Relaxed structures from a DFT study of TaSi2 (P6222); C40 structure, in shear on (0001) along [-12-10]

They can include metastable forms, forms that only their symmetry keeps from distorting, and reference structures, such as a clean host or a free molecule. Many lattices were held, and may come from another functional.

The crystal (TaSi2), relaxed in r2SCAN with its shear strain held at 1.4% and its other strains free:
{"group": "C2", "cell": {"a": 4.777, "b": 8.274, "c": 6.556, "beta": 90.8}, "sites": [["Si", "2a", 0, 0.1574, 0], ["Si", "2a", 0, 0.8409, 0], ["Si", "4c", 0.2362, 0.0795, 0.6664], ["Si", "4c", 0.2387, 0.9212, 0.3331], ["Ta", "2a", 0, 0.4992, 0], ["Ta", "4c", 0.2488, 0.7505, 0.6667]]}

The crystal (TaSi2), relaxed in r2SCAN with its shear strain held at 3.5% and its other strains free:
{"group": "C2", "cell": {"a": 4.777, "b": 8.272, "c": 6.564, "beta": 92.0}, "sites": [["Si", "2b", 0, 0.1561, 0.5], ["Si", "2b", 0, 0.8394, 0.5], ["Si", "4c", 0.2343, 0.0802, 0.1661], ["Si", "4c", 0.2408, 0.9218, 0.8329], ["Ta", "2b", 0, 0.4981, 0.5], ["Ta", "4c", 0.247, 0.7512, 0.1667]]}

The crystal (TaSi2), relaxed in r2SCAN with its shear strain held at 7% and its other strains free:
{"group": "C2", "cell": {"a": 4.775, "b": 8.265, "c": 6.589, "beta": 93.99}, "sites": [["Si", "2a", 0, 0.1539, 0], ["Si", "2a", 0, 0.837, 0], ["Si", "4c", 0.232, 0.0816, 0.6653], ["Si", "4c", 0.2446, 0.9225, 0.3327], ["Ta", "2a", 0, 0.4962, 0], ["Ta", "4c", 0.2441, 0.7523, 0.667]]}

The crystal (TaSi2), relaxed in r2SCAN with its shear strain held at 10.5% and its other strains free:
{"group": "C2", "cell": {"a": 4.772, "b": 8.255, "c": 6.63, "beta": 95.96}, "sites": [["Si", "2b", 0, 0.1518, 0.5], ["Si", "2b", 0, 0.8346, 0.5], ["Si", "4c", 0.2306, 0.0832, 0.1644], ["Si", "4c", 0.2483, 0.9231, 0.8326], ["Ta", "2b", 0, 0.4942, 0.5], ["Ta", "4c", 0.2415, 0.7535, 0.1675]]}

The crystal (TaSi2), relaxed in r2SCAN with its shear strain held at 14% and its other strains free:
{"group": "C2", "cell": {"a": 4.767, "b": 8.244, "c": 6.688, "beta": 97.89}, "sites": [["Si", "2b", 0, 0.1496, 0.5], ["Si", "2b", 0, 0.8319, 0.5], ["Si", "4c", 0.23, 0.0849, 0.1632], ["Si", "4c", 0.2479, 0.4235, 0.1672], ["Ta", "2b", 0, 0.4921, 0.5], ["Ta", "4c", 0.2395, 0.7548, 0.1686]]}

The crystal (TaSi2), relaxed in r2SCAN with its shear strain held at 17.5% and its other strains free:
{"group": "C2", "cell": {"a": 4.762, "b": 8.225, "c": 6.767, "beta": 99.76}, "sites": [["Si", "2a", 0, 0.1473, 0], ["Si", "2a", 0, 0.8291, 0], ["Si", "4c", 0.2306, 0.087, 0.6615], ["Si", "4c", 0.2443, 0.4236, 0.6667], ["Ta", "2a", 0, 0.4897, 0], ["Ta", "4c", 0.2384, 0.7564, 0.67]]}

The crystal (TaSi2), relaxed in r2SCAN with its shear strain held at 24.5% and its other strains free:
{"group": "C2", "cell": {"a": 4.82, "b": 8.226, "c": 6.873, "beta": 103.51}, "sites": [["Si", "2a", 0, 0.1438, 0], ["Si", "2a", 0, 0.8341, 0], ["Si", "4c", 0.1715, 0.1008, 0.6651], ["Si", "4c", 0.1757, 0.4122, 0.6606], ["Ta", "2a", 0, 0.4923, 0], ["Ta", "4c", 0.1822, 0.7519, 0.6843]]}

The crystal (TaSi2), relaxed in r2SCAN with its shear strain held at 22.75% and its other strains free:
{"group": "C2", "cell": {"a": 4.817, "b": 8.219, "c": 6.829, "beta": 102.61}, "sites": [["Si", "2a", 0, 0.144, 0], ["Si", "2a", 0, 0.8342, 0], ["Si", "4c", 0.1841, 0.098, 0.6622], ["Si", "4c", 0.1867, 0.4133, 0.6602], ["Ta", "2a", 0, 0.4925, 0], ["Ta", "4c", 0.1907, 0.7534, 0.6835]]}

The crystal (TaSi2), relaxed in r2SCAN with its shear strain held at 21.88% and its other strains free:
{"group": "C2", "cell": {"a": 4.773, "b": 8.197, "c": 6.867, "beta": 102.06}, "sites": [["Si", "2b", 0, 0.1446, 0.5], ["Si", "2b", 0, 0.8294, 0.5], ["Si", "4c", 0.2188, 0.0898, 0.1598], ["Si", "4c", 0.2272, 0.4213, 0.164], ["Ta", "2b", 0, 0.4894, 0.5], ["Ta", "4c", 0.2212, 0.7572, 0.1768]]}

The crystal (TaSi2), relaxed in r2SCAN with its shear strain held at 21.44% and its other strains free:
{"group": "C2", "cell": {"a": 4.765, "b": 8.202, "c": 6.864, "beta": 101.82}, "sites": [["Si", "2a", 0, 0.1453, 0], ["Si", "2a", 0, 0.8286, 0], ["Si", "4c", 0.2241, 0.0889, 0.6598], ["Si", "4c", 0.2337, 0.4224, 0.6652], ["Ta", "2a", 0, 0.4892, 0], ["Ta", "4c", 0.2275, 0.7571, 0.6746]]}

The crystal (TaSi2), relaxed in r2SCAN with its shear strain held at 21% and its other strains free:
{"group": "C2", "cell": {"a": 4.764, "b": 8.204, "c": 6.852, "beta": 101.59}, "sites": [["Si", "2a", 0, 0.1454, 0], ["Si", "2a", 0, 0.8286, 0], ["Si", "4c", 0.2252, 0.0888, 0.66], ["Si", "4c", 0.235, 0.4226, 0.6654], ["Ta", "2a", 0, 0.4891, 0], ["Ta", "4c", 0.2292, 0.7571, 0.6739]]}

The crystal (TaSi2), relaxed in r2SCAN with its shear strain held at 19.98% and its other strains free:
{"group": "C2", "cell": {"a": 4.762, "b": 8.212, "c": 6.829, "beta": 101.06}, "sites": [["Si", "2a", 0, 0.1461, 0], ["Si", "2a", 0, 0.8285, 0], ["Si", "4c", 0.2282, 0.0881, 0.6603], ["Si", "4c", 0.2393, 0.4231, 0.6661], ["Ta", "2a", 0, 0.4891, 0], ["Ta", "4c", 0.2337, 0.7569, 0.6722]]}

The crystal (TaSi2), relaxed in r2SCAN with its shear strain held at 20.51% and its other strains free:
{"group": "C2", "cell": {"a": 4.763, "b": 8.209, "c": 6.841, "beta": 101.33}, "sites": [["Si", "2a", 0, 0.1457, 0], ["Si", "2a", 0, 0.8285, 0], ["Si", "4c", 0.227, 0.0884, 0.6601], ["Si", "4c", 0.2374, 0.4229, 0.6657], ["Ta", "2a", 0, 0.4891, 0], ["Ta", "4c", 0.2317, 0.757, 0.673]]}

The crystal (TaSi2), relaxed in PBEsol with its shear strain held at 1.4% and its other strains free:
{"group": "C2", "cell": {"a": 4.762, "b": 8.247, "c": 6.561, "beta": 90.8}, "sites": [["Si", "2b", 0, 0.1583, 0.5], ["Si", "2b", 0, 0.8398, 0.5], ["Si", "4c", 0.2375, 0.0801, 0.1665], ["Si", "4c", 0.2403, 0.9208, 0.8331], ["Ta", "2b", 0, 0.4992, 0.5], ["Ta", "4c", 0.2487, 0.7505, 0.1667]]}

The crystal (TaSi2), relaxed in PBEsol with its shear strain held at 3.5% and its other strains free:
{"group": "C2", "cell": {"a": 4.761, "b": 8.245, "c": 6.568, "beta": 92.0}, "sites": [["Si", "2b", 0, 0.1569, 0.5], ["Si", "2b", 0, 0.8383, 0.5], ["Si", "4c", 0.2355, 0.0808, 0.1661], ["Si", "4c", 0.2426, 0.9214, 0.8329], ["Ta", "2b", 0, 0.498, 0.5], ["Ta", "4c", 0.2468, 0.7512, 0.1667]]}

The crystal (TaSi2), relaxed in PBEsol with its shear strain held at 7% and its other strains free:
{"group": "C2", "cell": {"a": 4.76, "b": 8.238, "c": 6.592, "beta": 93.99}, "sites": [["Si", "2a", 0, 0.1545, 0], ["Si", "2a", 0, 0.8356, 0], ["Si", "4c", 0.2329, 0.0823, 0.6654], ["Si", "4c", 0.2465, 0.9223, 0.3327], ["Ta", "2a", 0, 0.4959, 0], ["Ta", "4c", 0.2438, 0.7524, 0.667]]}

The crystal (TaSi2), relaxed in PBEsol with its shear strain held at 10.5% and its other strains free:
{"group": "C2", "cell": {"a": 4.759, "b": 8.229, "c": 6.632, "beta": 95.96}, "sites": [["Si", "2a", 0, 0.1522, 0], ["Si", "2a", 0, 0.8329, 0], ["Si", "4c", 0.2312, 0.084, 0.6646], ["Si", "4c", 0.2495, 0.4229, 0.6673], ["Ta", "2a", 0, 0.4937, 0], ["Ta", "4c", 0.2411, 0.7537, 0.6675]]}

The crystal (TaSi2), relaxed in PBEsol with its shear strain held at 14% and its other strains free:
{"group": "C2", "cell": {"a": 4.756, "b": 8.218, "c": 6.687, "beta": 97.89}, "sites": [["Si", "2b", 0, 0.1497, 0.5], ["Si", "2b", 0, 0.83, 0.5], ["Si", "4c", 0.2303, 0.0859, 0.1635], ["Si", "4c", 0.2457, 0.4235, 0.1671], ["Ta", "2b", 0, 0.4914, 0.5], ["Ta", "4c", 0.239, 0.755, 0.1685]]}

The crystal (TaSi2), relaxed in PBEsol with its shear strain held at 17.5% and its other strains free:
{"group": "C2", "cell": {"a": 4.754, "b": 8.203, "c": 6.761, "beta": 99.78}, "sites": [["Si", "2a", 0, 0.147, 0], ["Si", "2a", 0, 0.8272, 0], ["Si", "4c", 0.2303, 0.0881, 0.6621], ["Si", "4c", 0.2423, 0.4238, 0.6667], ["Ta", "2a", 0, 0.4888, 0], ["Ta", "4c", 0.2376, 0.7566, 0.6699]]}

The crystal (TaSi2), relaxed in PBEsol with its shear strain held at 21% and its other strains free:
{"group": "C2", "cell": {"a": 4.761, "b": 8.183, "c": 6.839, "beta": 101.62}, "sites": [["Si", "2a", 0, 0.145, 0], ["Si", "2a", 0, 0.8268, 0], ["Si", "4c", 0.2219, 0.0899, 0.6609], ["Si", "4c", 0.2314, 0.4228, 0.6653], ["Ta", "2a", 0, 0.4887, 0], ["Ta", "4c", 0.2254, 0.757, 0.6744]]}

The crystal (TaSi2), relaxed in PBEsol with its shear strain held at 24.5% and its other strains free:
{"group": "C2", "cell": {"a": 4.815, "b": 8.185, "c": 6.866, "beta": 103.54}, "sites": [["Si", "2a", 0, 0.144, 0], ["Si", "2a", 0, 0.8317, 0], ["Si", "4c", 0.1746, 0.1, 0.6648], ["Si", "4c", 0.1787, 0.414, 0.661], ["Ta", "2a", 0, 0.4914, 0], ["Ta", "4c", 0.1836, 0.7525, 0.6834]]}

The crystal (TaSi2), relaxed in PBEsol with its shear strain held at 19.25% and its other strains free:
{"group": "C2", "cell": {"a": 4.756, "b": 8.194, "c": 6.801, "beta": 100.7}, "sites": [["Si", "2a", 0, 0.146, 0], ["Si", "2a", 0, 0.8269, 0], ["Si", "4c", 0.2275, 0.0889, 0.6614], ["Si", "4c", 0.2382, 0.4235, 0.6662], ["Ta", "2a", 0, 0.4885, 0], ["Ta", "4c", 0.2332, 0.7569, 0.6717]]}

The crystal (TaSi2), relaxed in RPBE with its shear strain held at 1.4% and its other strains free:
{"group": "C2", "cell": {"a": 4.826, "b": 8.358, "c": 6.624, "beta": 90.8}, "sites": [["Si", "2a", 0, 0.1578, 0], ["Si", "2a", 0, 0.8403, 0], ["Si", "4c", 0.2368, 0.0798, 0.6665], ["Si", "4c", 0.2395, 0.921, 0.3332], ["Ta", "2a", 0, 0.4992, 0], ["Ta", "4c", 0.2488, 0.7505, 0.6667]]}

The crystal (TaSi2), relaxed in RPBE with its shear strain held at 3.5% and its other strains free:
{"group": "C2", "cell": {"a": 4.825, "b": 8.356, "c": 6.632, "beta": 92.0}, "sites": [["Si", "2a", 0, 0.1565, 0], ["Si", "2a", 0, 0.8389, 0], ["Si", "4c", 0.235, 0.0805, 0.6661], ["Si", "4c", 0.2416, 0.9216, 0.3329], ["Ta", "2a", 0, 0.498, 0], ["Ta", "4c", 0.2469, 0.7512, 0.6667]]}

The crystal (TaSi2), relaxed in RPBE with its shear strain held at 7% and its other strains free:
{"group": "C2", "cell": {"a": 4.824, "b": 8.348, "c": 6.658, "beta": 93.99}, "sites": [["Si", "2b", 0, 0.1543, 0.5], ["Si", "2b", 0, 0.8365, 0.5], ["Si", "4c", 0.2324, 0.0819, 0.1655], ["Si", "4c", 0.2453, 0.9224, 0.8328], ["Ta", "2b", 0, 0.496, 0.5], ["Ta", "4c", 0.2439, 0.7523, 0.167]]}

The crystal (TaSi2), relaxed in RPBE with its shear strain held at 10.5% and its other strains free:
{"group": "C2", "cell": {"a": 4.822, "b": 8.338, "c": 6.699, "beta": 95.96}, "sites": [["Si", "2b", 0, 0.1522, 0.5], ["Si", "2b", 0, 0.834, 0.5], ["Si", "4c", 0.2309, 0.0835, 0.1646], ["Si", "4c", 0.2493, 0.9229, 0.8327], ["Ta", "2b", 0, 0.494, 0.5], ["Ta", "4c", 0.2413, 0.7535, 0.1675]]}

The crystal (TaSi2), relaxed in RPBE with its shear strain held at 14% and its other strains free:
{"group": "C2", "cell": {"a": 4.82, "b": 8.328, "c": 6.757, "beta": 97.89}, "sites": [["Si", "2b", 0, 0.1499, 0.5], ["Si", "2b", 0, 0.8313, 0.5], ["Si", "4c", 0.2304, 0.0854, 0.1635], ["Si", "4c", 0.2469, 0.4233, 0.1671], ["Ta", "2b", 0, 0.4918, 0.5], ["Ta", "4c", 0.2392, 0.7548, 0.1685]]}

The crystal (TaSi2), relaxed in RPBE with its shear strain held at 17.5% and its other strains free:
{"group": "C2", "cell": {"a": 4.819, "b": 8.311, "c": 6.836, "beta": 99.76}, "sites": [["Si", "2a", 0, 0.1473, 0], ["Si", "2a", 0, 0.8286, 0], ["Si", "4c", 0.2309, 0.0876, 0.6619], ["Si", "4c", 0.2434, 0.4235, 0.6667], ["Ta", "2a", 0, 0.4894, 0], ["Ta", "4c", 0.238, 0.7563, 0.6699]]}

The crystal (TaSi2), relaxed in RPBE with its shear strain held at 21% and its other strains free:
{"group": "C2", "cell": {"a": 4.826, "b": 8.286, "c": 6.919, "beta": 101.6}, "sites": [["Si", "2a", 0, 0.1453, 0], ["Si", "2a", 0, 0.8287, 0], ["Si", "4c", 0.2225, 0.0893, 0.6605], ["Si", "4c", 0.2323, 0.4222, 0.6649], ["Ta", "2a", 0, 0.4893, 0], ["Ta", "4c", 0.2257, 0.7569, 0.6748]]}

The crystal (TaSi2), relaxed in RPBE with its shear strain held at 24.5% and its other strains free:
{"group": "C2", "cell": {"a": 4.878, "b": 8.301, "c": 6.945, "beta": 103.51}, "sites": [["Si", "2a", 0, 0.1435, 0], ["Si", "2a", 0, 0.8335, 0], ["Si", "4c", 0.172, 0.1008, 0.6651], ["Si", "4c", 0.1768, 0.4127, 0.6605], ["Ta", "2a", 0, 0.4919, 0], ["Ta", "4c", 0.1827, 0.752, 0.6846]]}

The crystal (TaSi2), relaxed in RPBE with its shear strain held at 19.25% and its other strains free:
{"group": "C2", "cell": {"a": 4.82, "b": 8.3, "c": 6.877, "beta": 100.68}, "sites": [["Si", "2a", 0, 0.1463, 0], ["Si", "2a", 0, 0.8285, 0], ["Si", "4c", 0.2284, 0.0883, 0.6612], ["Si", "4c", 0.2397, 0.4231, 0.6661], ["Ta", "2a", 0, 0.4891, 0], ["Ta", "4c", 0.234, 0.7567, 0.6717]]}
